Formula	Symmetry	System	Method	Remark	Result
PtCs2F4Cl2	I4/mmm, #139	-1% uniaxial strain along [001]	hybrid DFT (HSE06)	-	calculated E_g 3.6 eV
SnCoMg2	P63/mmc, #194	-2% uniaxial strain along [11-20]	BLYP	-	average DOS within approximately ±0.2 eV of the Fermi level 0.535 states/eV per atom
TlBaS6I	P-6m2, #187	-	DFT (r2SCAN)	-	mass density 3.737 g/cm^3; nearest-neighbor distance averaged over all atoms 2.474 angstrom; unit-cell edge length a 6.292 angstrom; cell length c 8.565 angstrom; first-shell ⟨d⟩ at the S site 1.952 angstrom
Bi2Fe	I4/mcm, #140	-	PET-OMat-S (machine-learned potential)	-	elastic stiffness coefficient c44 13.36 GPa; VRH Poisson's ratio 0.385; longitudinal wave speed c_L in a polycrystal 2.878 km s⁻¹; transverse elastic wave velocity in the polycrystal 1.246 km s⁻¹; Debye temperature (elastic) 145.9 K
Cd2MgSeTe2	Cm, #8	-	r²SCAN+rVV10	doubtful: it includes the strain energy of another functional's geometry	formation enthalpy -0.8 eV/atom
InAg2O4	I41/a, #88	-	DFT (PBEsol)	-	formation enthalpy -0.6 eV/atom
YZrTi2P2	I4mm	-	DFT (r2SCAN)	-	formation enthalpy -1.2 eV/atom
LiScSTe	R-3m, #166	-	DFT (r2SCAN)	-	effective mass of electrons 2.00 m_0
ordered InSe0.75S0.25	R3m, #160	+2% biaxial strain in the (0001) plane, other dimensions held	HSE06+D3(BJ)	-	softest optical mode frequency at q = 0 (negative if unstable) 21.02 cm-1
Ti2CuGe	P4/mmm	+0.5% biaxial strain in the (001) plane	DFT (PBEsol)	without LO-TO splitting	highest optical phonon frequency at Γ 325 cm-1
MgCd3SeTe3	R3m, #160	-	PET-OMAD-S (machine-learned potential)	without LO-TO splitting	highest optical phonon frequency at Γ 289 cm-1
Li2CsN	P1, #1	-	PBEsol+SOC	-	effective mass of electrons 0.23 m_0